Simulation summary

Compound	Symmetry	System	Method	Remark	Equilibrium activation energy for diffusion by the Mo vacancy mechanism, relative to its most stable site (Mo-rich limit) [eV]	Equilibrium Ea for Mo-vacancy-assisted diffusion from the ground-state site, N-rich [eV]
Mo₂N	I4₁/amd, #141	Ti solute, Δμi ≤ 0 and vacancy E_f ≥ 0 as the only bounds on the rich limits, no limits from other compounds	PBEsol on r²SCAN geometries	the same calculation in r2SCAN missed its lab check; the host's order may not be its lowest; the perfect host can distort, which makes this less sure; may not be converged with the cell's size; this route is in doubt	3.30	3.01
MoN	Pnma	dissolved W, rich limits set by the pure elements or spontaneous vacancies, ignoring other compounds	RPBE on r²SCAN geometries	the same calculation in r2SCAN missed its lab check; the perfect host can distort, which makes this less sure; this route is in doubt	3.11	2.67